Simulation summary

DFT-r2SCAN predicts that Ru on the Ti site (Ru$_{\mathrm{Ti}}$) in Ti$_{2}$CN (No. 141) (an ordered alloy) has a partial charge on ruthenium from Bader analysis of 0.85 e, an atomic magnetic moment of ruthenium of 0.0 μ_B, a relaxation volume ΔV$_{rel}$ of 0.0 Å^3, a closest Ru-C contact of 2.07 Å and a closest Ru-N contact of 2.17 Å.
DFT-HSE06 predicts that Mg-doped wurtzite BeO with Mg on 16.7% of cation sites (stress-free, one quasi-random Be40Mg8O48 cell) (remark: not checked against measurements) has a v$_{L}$ along c at constant D of 11.06 km/s.
r²SCAN+rVV10 gives the band of the C-H stretch of CH3 bonded to O (mixed with the antisymmetric C-H stretch of CH3 bonded to O; one mode per cell) at the reacting site after the step N-H* + Hf(OMe)4 → N-Hf(OMe)3* + MeOH on β-Si3N4(0001) with 6.0 NH2 and 6.0 NH per nm² (1.5 nm² cell) (remark: the product may have lower forms) a ⟨d⟩ of the stretching bonds of 1.100 Å, a Cartesian force constant of the bonded pair projected onto the bond axis of 27.4 eV/Å² and a fraction of the band's vibrational character from the assigned motion of 62 %.
LAK ΔSCF on r²SCAN geometries gives an O atom (bonded to 2 Al at 1.70 to 1.85 Å and 1 Mg at 1.98 Å; bonded to the added Mg; 3.3 Å into the amorphous Al2O3 from the electrode's outer plane) at Mg on Al's site (2.5 Å into the amorphous Al2O3 from the electrode's outer plane) in a stack of amorphous Al2O3 between Mo(110) electrodes with 6.2 more O per nm² (remark: atoms' shifts narrowly missed their lab check; one small model of the interface; the stack has a lower, rebuilt form) a XPS binding-energy shift of O 1s from the same atom's defect-free value of -0.80 eV.
optB86b-vdW on r²SCAN geometries gives vacancy-mediated Co diffusion in Os (No. 194) (on Os's site, paired with a vacancy of Os) (remark: the same calculation in r2SCAN missed its lab check on differences between solutes) an E$_{a}$ for diffusion, equilibrium c$_{v}$ of 5.89 eV and an activation energy for diffusion with a frozen-in vacancy concentration of 2.58 eV.
r²SCAN + harmonic transition-state theory gives an O vacancy near the interface of SiO2 on the polar faces of 4H-SiC (0.9 Å into the amorphous SiO2 from interface 1, the Si face, (0001), of 4H-SiC against SiO2, total charge 0, reaction: Si-Si + H2O → Si-OH + H-Si) (remark: one path at one site in one model; the bonds that change differ from those named; an end point may not be fully relaxed; more than one step, with one saddle converged; only H's modes are counted; no tunnelling; not checked against measurements) a hydrogen-to-deuterium isotope effect on the forward reaction rate at 125 °C of 5.3, a hydrogen-to-deuterium isotope effect on the forward reaction rate at 400 °C of 2.8, a KIE (k$_{H}$/k$_{D}$) of the reverse reaction at 125 °C of 3.0 and a KIE (k$_{H}$/k$_{D}$) of the reverse reaction at 400 °C of 2.0.
scalar-relativistic r²SCAN predicts that a pair of neutral Sc and Ru atoms in vacuum (lowest electronic state found, the interaction energy over the bare nuclei's repulsion) (remark: not checked against measurements) has a V(r)/[Z₁Z₂e²/(4πε₀r)] at a separation of 1.2 Å of 0.00299, a V(r)/[Z₁Z₂e²/(4πε₀r)] at a separation of 1.3 Å of 0.00168, a V(r)/[Z₁Z₂e²/(4πε₀r)] at a separation of 1.4 Å of 0.000774, a V(r)/[Z₁Z₂e²/(4πε₀r)] at a separation of 1.5 Å of 0.000176, a V(r)/[Z₁Z₂e²/(4πε₀r)] at a separation of 1.6 Å of -0.000197 and a V(r)/[Z₁Z₂e²/(4πε₀r)] at a separation of 1.8 Å of -0.000514.
rev-vdW-DF2 gives AlH(ads) on Cu(111) a net adsorbate charge (Bader partitioning of the electron density) of 0.92 e, a ΔΦ (after minus before adsorption) at one adsorbate per 0.9 nm² of -0.10 eV and an ω$_{max}$ of the adsorbate (harmonic) of 1863 cm-1.
DFT-HSE06 gives the (102) twin plane in monoclinic ZrO$_{2}$ (remark: not checked against measurements) a grain boundary energy of 0.986 J/m².
CCSD(T)//ωB97X-D3(BJ) predicts that the gas-phase ion-pair formation e⁻ + TaMe4 → TaMe3⁺ + CH3⁻ + e⁻ (remark: not checked against measurements; a structure keeps a stray imaginary mode) has a minimum energy thermochemically required for the reaction at 0 K of 9.21 eV.
PBE0-D3(BJ)//ωB97X-D3(BJ) gives the ligand-exchange pathway from MoO$_{2}$F$_{2}$ + SiH$_{2}$Cl$_{2}$ to MoH(O)$_{2}$F + SiHCl$_{2}$F in the gas phase (remark: not checked against measurements) an enthalpy of reaction at 298 K of -13.0 kJ/mol.
transition-state theory with Eckart tunneling on ωB97M-V//ωB97X-D3(BJ) predicts that the gas-phase reaction SiCl(CH3)3 + Si(OH)3(Si(OH)3) → Si(CH3)3(Si(OH)3) + SiCl(OH)3 (second reactant: a molecular model of an oxygen vacancy, which is an Si-Si bond; surface modeled: silica) (remark: not checked against measurements; another of the model's groups binds in the highest saddle, which may lie too low) has a log10 of the reaction efficiency k/k$_{coll}$ at 100 °C in the high-pressure limit of -37.0, a log10 of the reaction efficiency k/k$_{coll}$ at 200 °C in the high-pressure limit of -30.8, a log10 of the reaction efficiency k/k$_{coll}$ at 300 °C in the high-pressure limit of -26.8 and a log10 of the reaction efficiency k/k$_{coll}$ at 400 °C in the high-pressure limit of -23.9.